First-principles data

| Crystal | Space group | Theory | Remark | Result |
|---|---|---|---|---|
| Ba4Ag2Au5 | P2/m | r²SCAN | - | spectral width of the hyperbolic regime 0.00 eV; avg. Im ε_inter for λ from 800 to 2500 nm 24 |
| Sr3PtSb2 | Pnma | r2SCAN+rVV10 | - | formation enthalpy -1.16 eV atom⁻¹ |
| GeVMoO6 | Pc | r2SCAN+U | - | n(Mo 4d) per atom summed over filled states 3.7; centre of gravity of the occupied Mo 4d states with respect to the top of the valence band -3.86 eV; n(O 2p) per atom summed over filled states 4.9; centre of gravity of the occupied O 2p states with respect to the top of the valence band -4.09 eV |
| Tl2BiSbSe4 | Imma | r2SCAN+rVV10 | - | density of states at the Fermi energy 0.006 per eV per atom |
| Mn2B3 | Cmcm | r²SCAN | - | formation enthalpy -0.35 eV atom⁻¹ |
| CsCuCdO2 | P2/c | r²SCAN | - | m_e* (13° from [10−1]) 0.68 m_e; m_e* (11° from [101]) 0.75 m_e; conduction-band effective mass along b 1.7 m_e |
| BaPb4Cl10 | R-3m | r2SCAN + spin-orbit coupling | - | spin-splitting energy ΔE (VB) 0.00 meV; spin-splitting coefficient α_VB 0.00 eV Å; spin splitting of the conduction band 0.00 meV; k-linear conduction-band spin-splitting coefficient 0.00 eV Å |
| K3Ce3UTe8 | R-3m | r2SCAN+rVV10 | - | net magnetization 0.00 μ_B/atom |
| Nb2Ni3Rh3 | Pmmm | r²SCAN | - | product of resistivity and electron mean free path along the least favourable axis 26.4 ×10⁻¹⁶ Ω m² |
| BiSiSe3 | R-3 | r2SCAN+rVV10 | - | mean Bader basin volume V_Bader of Bi 24.0 Å³; mean Bader basin volume V_Bader of Si 10.8 Å³; mean Bader basin volume V_Bader of Se 34.0 Å³ |
| La3Mg2Bi6 | C2/m | r2SCAN+rVV10 | - | closest Mg–Bi contact distance 2.87 Å; first-neighbor distance r(Bi–Bi) 3.21 Å; closest La–Bi contact distance 3.36 Å |
| RhGeSb | P2_1/c | r²SCAN | - | interband ε_2 at 0.5 eV 75; interband ε_2 at 0.75 eV 41; interband ε_2 at 1 eV 31; interband ε_2 at 1.25 eV 20; interband ε_2 at 1.5 eV 13; interband ε_2 at 2 eV 14 |
| NbCoRhZn | F-43m | r²SCAN | - | 4d-projected local density of states at the Fermi level per eV per niobium atom 0.60; 3d-projected local density of states at the Fermi level per eV per cobalt atom 0.29; 4d-projected local density of states at the Fermi level per eV per rhodium atom 0.36; 3d-projected local density of states at the Fermi level per eV per zinc atom 0.008 |
| BaAu6Si2 | P4/mmm | r²SCAN | - | volume-normalized absorption cross section of a small nanosphere in water (400–700 nm) 19 μm²/μm³; volume-normalized absorption cross section of a small nanosphere in water (700–1350 nm) 10 μm²/μm³ |
| BaSbTeO6 | P312 | r²SCAN | - | mean Bader charge on barium atoms 1.71 e; mean Bader charge on antimony atoms 3.00 e; mean Bader charge on tellurium atoms 2.79 e; mean Bader charge on oxygen atoms -1.25 e |
| GaRhF6 | R-3 | r²SCAN | - | in-plane (ab) hole effective mass 12 m_e; effective mass of holes in the c direction 6.8 m_e |
| Nb2V3As2 | C2/m | r²SCAN | metallic, and in good metals electrons carry most of the heat | K/G 2.38; longitudinal acoustic velocity 6.16 km s⁻¹; transverse elastic wave velocity v_t 3.20 km s⁻¹; v_m 3.58 km s⁻¹; θ_D 430 K; glass limit of κ_lat 1.1 W/m·K |
| MnIn2SnO6 | R-3 | r2SCAN+U shifted to the HSE06 gap | - | RI at 589 nm (polarization ⊥ c) 2.10; refractive index at 589 nm for light polarized along c 2.00 |
| ScHfNiCu | F-43m | r²SCAN | - | interband ε_2 at 0.5 eV 104; interband ε_2 at 0.75 eV 42; interband ε_2 at 1 eV 20; interband ε_2 at 1.25 eV 9.6; interband ε_2 at 1.5 eV 7.5; interband ε_2 at 2 eV 8.4 |
| RhPtZn6 | Pmm2 | r²SCAN | - | K_0 142 GPa |
| ScCoCuAl | F-43m | r2SCAN + spin-orbit coupling | - | local orbital moment on Co for spin quantisation along the c axis 0.054 μB; local orbital moment on Cu for spin quantisation along the c axis 0.003 μB; orbital magnetic moment of cobalt with spins along the a axis 0.056 μB; orbital magnetic moment of copper with spins along the a axis 0.000 μB |
| Rb6PbF12 | R-3 | r²SCAN | - | Rb-site V_zz -4.02 ×10²¹ V/m²; η_Q(Rb) 0.73; absolute value of the nuclear quadrupole coupling constant of rubidium 13.0 MHz; max. NQR freq. (Rb) 7.03 MHz; Pb-site V_zz 8.09 ×10²¹ V/m²; η_Q(Pb) 0.00 |
| Rb4NaZn3F12 | Im-3m | r²SCAN | - | 3d-projected local density of states at the Fermi level per eV per zinc atom 0.70; 2p-projected local density of states at the Fermi level per eV per fluorine atom 0.36 |
| Tl2YUSe4 | P2/m | HSE06 | - | calculated energy band gap 1.01 eV |